DFT results

Co1 Ni1 (R3̄m, no. 166) by r2SCAN -> 11 component of the elastic stiffness tensor in Voigt notation 417 GPa, 12 component of the elastic stiffness tensor in Voigt notation 160 GPa, 13 component of the elastic stiffness tensor in Voigt notation 110 GPa, 33 component of the elastic stiffness tensor in Voigt notation 425 GPa, 44 component of the elastic stiffness tensor in Voigt notation 72.9 GPa, 14 component of the elastic stiffness tensor in Voigt notation -40.4 GPa
Pr1 S6 Tm3 (P2₁/m, no. 11) by r2SCAN -> 44 component of the elastic stiffness tensor in Voigt notation 42.6 GPa, 55 component of the elastic stiffness tensor in Voigt notation 39.4 GPa, 66 component of the elastic stiffness tensor in Voigt notation 29.7 GPa, 15 component of the elastic stiffness tensor in Voigt notation 1.1 GPa, 25 component of the elastic stiffness tensor in Voigt notation -1.0 GPa, 35 component of the elastic stiffness tensor in Voigt notation -10.0 GPa
AuNb2S6 (C2/m) by r2SCAN+rVV10 -> 44 component of the elastic stiffness tensor in Voigt notation 28.6 GPa, 55 component of the elastic stiffness tensor in Voigt notation 16.6 GPa, 66 component of the elastic stiffness tensor in Voigt notation 9.7 GPa, 15 component of the elastic stiffness tensor in Voigt notation 5.2 GPa, 25 component of the elastic stiffness tensor in Voigt notation 2.3 GPa, 35 component of the elastic stiffness tensor in Voigt notation 18.1 GPa
FeCoSb4 (P2/m) by r2SCAN -> 44 component of the elastic stiffness tensor in Voigt notation 51.0 GPa, 55 component of the elastic stiffness tensor in Voigt notation 107 GPa, 66 component of the elastic stiffness tensor in Voigt notation 90.7 GPa, 15 component of the elastic stiffness tensor in Voigt notation 1.5 GPa, 25 component of the elastic stiffness tensor in Voigt notation 3.8 GPa, 35 component of the elastic stiffness tensor in Voigt notation 4.8 GPa
Zr2N2Te (Immm) by r2SCAN -> 44 component of the elastic stiffness tensor in Voigt notation 14.9 GPa, 55 component of the elastic stiffness tensor in Voigt notation 59.6 GPa, 66 component of the elastic stiffness tensor in Voigt notation 106 GPa
Co3 S2 Se2 V1 (Cmm2, no. 35) by r2SCAN -> 11 component of the elastic stiffness tensor in Voigt notation 65.1 GPa, 12 component of the elastic stiffness tensor in Voigt notation 29.8 GPa, 13 component of the elastic stiffness tensor in Voigt notation 13.0 GPa, 22 component of the elastic stiffness tensor in Voigt notation 95.0 GPa, 23 component of the elastic stiffness tensor in Voigt notation 22.6 GPa, 33 component of the elastic stiffness tensor in Voigt notation 87.6 GPa
C₂₀H₁₇ClN₂O₄ (P1, no. 1) by r2SCAN+rVV10 -> 44 component of the elastic stiffness tensor in Voigt notation 5.4 GPa, 55 component of the elastic stiffness tensor in Voigt notation 7.8 GPa, 66 component of the elastic stiffness tensor in Voigt notation 7.3 GPa, 14 component of the elastic stiffness tensor in Voigt notation -2.1 GPa, 15 component of the elastic stiffness tensor in Voigt notation -3.4 GPa, 16 component of the elastic stiffness tensor in Voigt notation 3.0 GPa
C₆H₁₆Cu₂F₄N₂O₆P₂ (P2₁/c, no. 14) by r2SCAN+rVV10 -> 46 component of the elastic stiffness tensor in Voigt notation -2.4 GPa
C₂H₈Cl₂CuN₄ (C2/c, no. 15) by r2SCAN+rVV10 -> 44 component of the elastic stiffness tensor in Voigt notation 6.9 GPa, 55 component of the elastic stiffness tensor in Voigt notation 6.3 GPa, 66 component of the elastic stiffness tensor in Voigt notation 9.2 GPa, 15 component of the elastic stiffness tensor in Voigt notation -4.0 GPa, 25 component of the elastic stiffness tensor in Voigt notation -3.3 GPa, 35 component of the elastic stiffness tensor in Voigt notation 1.9 GPa
Ba2 N1 Rh1 (P4/mmm, no. 123) by r2SCAN+rVV10 -> 11 component of the elastic stiffness tensor in Voigt notation 88.3 GPa, 12 component of the elastic stiffness tensor in Voigt notation 21.1 GPa, 13 component of the elastic stiffness tensor in Voigt notation 18.4 GPa, 33 component of the elastic stiffness tensor in Voigt notation 245 GPa, 44 component of the elastic stiffness tensor in Voigt notation 9.0 GPa, 66 component of the elastic stiffness tensor in Voigt notation 19.6 GPa
Cl2 S1 (P2₁2₁2₁, no. 19) by r2SCAN+rVV10 -> 44 component of the elastic stiffness tensor in Voigt notation 5.8 GPa, 55 component of the elastic stiffness tensor in Voigt notation 9.0 GPa, 66 component of the elastic stiffness tensor in Voigt notation 7.0 GPa
Cu5 Zn1 (C2/m, no. 12) by r2SCAN -> 44 component of the elastic stiffness tensor in Voigt notation 86.9 GPa, 55 component of the elastic stiffness tensor in Voigt notation 47.7 GPa, 66 component of the elastic stiffness tensor in Voigt notation 85.6 GPa, 15 component of the elastic stiffness tensor in Voigt notation 30.5 GPa, 25 component of the elastic stiffness tensor in Voigt notation 0.5 GPa, 35 component of the elastic stiffness tensor in Voigt notation -30.3 GPa